formula; case; method; remark; result
La,H-codoped t-HfO2 (P42/nmc) with 6.25% La on the cation sublattice and 3.12% H on the anion sublattice; 0 GPa, Hf30La2O62H2 quasirandom supercell, single configuration; HSE06; "not checked against measurements; the tetragonal cell is distorted, and is tetragonal only on average"; computed band gap (counting any defect levels) 5.5 eV
layered hexagonal (held flat) AlN with Mg on 16.7% of the cation sites and Ti on 16.7% of the cation sites; clamped to the wurtzite phase's (0001) plane at +1% biaxial strain, one quasi-random Al32Mg8Ti8N48 cell; PBEsol; the same calculation in HSE06 missed its lab check; computed band gap (counting any defect levels) 0.4 eV
CdCl2 on ZrSe2 (antiparallel heterobilayer, AbC BaC stacking); stacking sequence read from the bottom up, capital letters denote anions, lattice-matched by strain; optB86b-vdW; not checked against measurements; computed band gap 0.5 eV
periodic (101) heterostructure of rutile-structured TiO2 and GeO2; sublayers of 2 and 2 cation planes, respectively, stress-free P21/c structure; HSE06 on r²SCAN+rVV10 geometries; not checked against measurements; computed band gap 3.8 eV
polar o-ZrO2 with 6.25% of the cations replaced by In and 1.56% of the O sites left vacant as compensation; (111) thin film, in-plane biaxial strain 0%, one Zr30In2O63 quasirandom supercell, homogeneous ferroelectric switching along the Pbcm path in which O²⁻ penetrates the cation planes; HSE06 on r²SCAN+rVV10 geometries; -; computed band gap (at the transition state) 4.8 eV
rock salt Al0.75Sc0.25N with As on 2.08% of the anion sites; stress-free, one quasi-random Al36Sc12N47As cell; LDA; the same calculation in HSE06 missed its lab check; computed band gap (counting any defect levels) 1.4 eV
non-polar Pbcn phase of Hf0.75Zr0.25O2 with 12.5% of the cations replaced by Sc and 3.12% of the O sites vacant for charge compensation; 0 GPa, Hf21Zr7Sc4O62 quasirandom supercell, single configuration; HSE06 on r²SCAN+rVV10 geometries; not checked against measurements; computed band gap (counting any defect levels) 5.4 eV
calcium-doped wurtzite ZnS (41.7% of cation sites); 0 GPa, Zn28Ca20S48 quasirandom supercell, single configuration; HSE06; this method missed its lab check; computed band gap (counting any defect levels) 3.3 eV
GaN:In (8.33 cat%), layered hexagonal structure with the layers fixed flat; +1% biaxial strain relative to the wurtzite phase's (0001) plane, one Ga44In4N48 SQS cell; LDA; the same calculation in HSE06 missed its lab check; computed band gap (counting any defect levels) 1.8 eV
Hf-doped wurtzite AlN with Hf on 6.25% of cation sites and charge-compensating vacancies on 2.08% of cation sites; film orientation (0001), biaxial strain 0%, one Al44Hf3N48 SQS, switching path: uniform, via layered hexagonal; HSE06 on r²SCAN+rVV10 geometries; -; computed band gap (at the transition state) 3.9 eV
α-In2Se3-structured bilayer Al2Te3 with cation coordination 4-6-6-4 and site sequence AbBcA BaCcB from bottom to top; atomic planes listed from the bottom, A/B/C for anions and a/b/c for cations; rev-vdW-DF2 with spin-orbit coupling; not checked against measurements; computed band gap 0.6 eV
tetragonal (P42/nmc) Hf0.5Zr0.5O2 with Al on 6.25% of the cation sites, Ti on 3.12% of the cation sites and compensating vacancies on 1.56% of the O sites; stress-free, one quasi-random Zr15Hf14Al2TiO63 cell; HSE06 on r²SCAN+rVV10 geometries; "not checked against measurements; the tetragonal cell is distorted, and is tetragonal only on average"; computed band gap (counting any defect levels) 4.9 eV
bilayer of GaSe-type Ga2SSe (S-Ga-Ga-Se from the bottom) in AbbA BccB stacking; atomic planes listed from the bottom, A/B/C for anions and a/b/c for cations; LDA; not checked against measurements; computed band gap 1.7 eV
AlN:Mg,Hf (16.7 and 16.7 cat%, respectively), layered hexagonal structure with the layers fixed flat; 0% biaxial strain relative to the wurtzite phase's (0001) plane, one Al32Mg8Hf8N48 SQS cell; PBEsol; the same calculation in HSE06 missed its lab check; computed band gap (counting any defect levels) 0.9 eV
La,Sc-codoped polar orthorhombic (Pca2_1) ZrO2 with La on 3.12% and Sc on 3.12% of the cation sites and compensating vacancies on 1.56% of the O sites; stress-free, single Zr30LaScO63 special quasirandom structure, collective polarization reversal through the Pbcm intermediate with oxygen crossing the cation planes; HSE06 on r²SCAN+rVV10 geometries; -; computed band gap (at the transition state) 4.8 eV
polar orthorhombic ZrO2 (space group Pca2_1) with 6.25% of the cations replaced by Al and 3.12% of the anions replaced by H; 0 GPa, Zr30Al2O62H2 quasirandom supercell, single configuration; HSE06 on r²SCAN+rVV10 geometries; not checked against measurements; computed band gap (counting any defect levels) 5.3 eV